Computed values

GaN, Zn_Ga-V_N pair, charge +1, spin 1/2, about Cs symmetry, nucleus: Ga with 4 N at 1.93 to 1.98 Å, 3.08 Å from the atom with the most spin, mean of 2 alike; PBEsol on HSE06 geometries (remark: this charge is never the stable one; rough, as it's sensitive to the k-mesh; the isotropic part lacks core polarization); Fermi contact term for ⁶⁹Ga: 38.3 MHz; ⁶⁹Ga anisotropic hyperfine parameter b (A∥ = a + 2b): 1.89 MHz